Calculated properties

compound  case  method  remark  defect level (0/-2) above EV of 4H-SiC [eV]
interstitial oxygen near the 4H-SiC(11-20)/SiO₂ interface  3.5 Å into amorphous SiO₂ from interface 1, bonded to 1 O + 1 Si at charge +1 and to 2 Si at charge -2  TASK  one site in one model; not converged with the cell's size; its depth differs with its charge; the same calculation in HSE06 missed its lab check  0.69